We ran DFT (r2SCAN) on an Ag atom occupying an In lattice site (next to 11 Au and 1 In) in Au8In3 (space group C2/m, monoclinic) (1 of 9 replaced) and found that its ΔE_sub is 0.16 eV.
We ran SevenNet-0 (machine-learned potential) on Sr6Rh2Ag (space group P-31m) and found that its wavenumber of the lowest-lying optical phonon at the Brillouin zone centre (negative if imaginary) is 50.44 cm⁻¹.
When a neutral vacancy on the Sb sublattice in SrSbO2Cl (space group Cmcm, orthorhombic) (relative to the pure elements, supercell of 30 atoms) is calculated with DFT (LDA), the formation energy is 6.60 eV.
We ran hybrid DFT (HSE06) on a (001) slab of CsPO2H2 (space group Pnma, orthorhombic) (11.9 Å thin film) and found that its calculated E_gap is 5.93 eV.
When a (11-20) slab of ThCd2 (space group P6/mmm, hexagonal) (7.5 Å thin film) is calculated with BEEF-vdW (remark: doubtful: it includes the strain energy of another functional's geometry), the surface energy γ is 0.93 J m-2.
When Ga2Sn2Bi (space group P4/mbm, tetragonal) is calculated with DFT (LDA), the DOS near E_F (about ±0.2 eV) is 0.481 states/eV per atom.
When a neutral vacancy on the Se sublattice (site 1 of 2) in ordered ZnS0.25Se0.75 (space group I-42m, tetragonal) (relative to the pure elements, supercell of 32 atoms) is calculated with MACE-MPA-0 (machine-learned potential), the formation energy is 3.49 eV.
When a neutral vacancy on the Zn sublattice (site 2 of 2) in ordered Mg0.5Zn0.5O (space group Cmmm, orthorhombic) (cell size N_atoms = 24) is calculated with PBEsol+D3(BJ) (remark: doubtful: the moment doesn't fit the electron count, so bands are partly filled on this k-mesh), the total magnetization of the cell is 1.271 μB and the highest spin moment of any atom is 0.175 μB.
We ran r2SCAN+SOC on Sn2HgS3 (space group I4/mmm, tetragonal) and found that its DOS near E_F (about ±0.2 eV) is 0.275 states/eV per atom.
When a (001) slab of FeCo4Ni7 (space group P-1, triclinic) (6.0 Å thin film) is calculated with hybrid DFT (HSE06), the calculated E_gap is 0.00 eV.
We ran DFT (PBEsol) on a (100) slab of FePdP (space group P4/nmm, tetragonal) (7.2 Å thin film) and found that its work function φ is 4.71 eV.
When Sn substituting for P in HfP2S6 (space group Fdd2) (1 in 8) is calculated with MS0 (remark: doubtful: it includes the strain energy of another functional's geometry), the ΔE_sub is 1.93 eV.
We ran rVV10 on BiSF (space group Pnma, orthorhombic) and found that its lattice parameter a is 6.776 Å, its b is 3.981 Å, its c-axis length is 8.685 Å, its ρ_calc is 7.372 g cm⁻³, its mean nearest-neighbor separation is 2.542 Å and its avg. interlayer spacing is 4.342 Å.
We ran PBEsol+DMFT on a (010) slab of Ru2Co2NiAl5 (space group Amm2, orthorhombic) (4.1 Å thin film) and found that its largest persistent d-electron local moment in the paramagnet is 1.019 μB, its maximum equal-time d-shell moment is 1.595 μB and its quasiparticle mass enhancement 1/Z is 2.112.
When a (0001) slab of CoNi2Cu2 (space group P-3m1, trigonal) (10.2 Å thin film) is calculated with EAM (force field), the surface energy γ is 1.42 J m-2.
We ran DFT (PBEsol) on a (10-10) slab of Y3Au2Ag3 (space group P-62m, hexagonal) (6.4 Å thin film) and found that its DOS near E_F (about ±0.2 eV) is 0.720 states/eV per atom.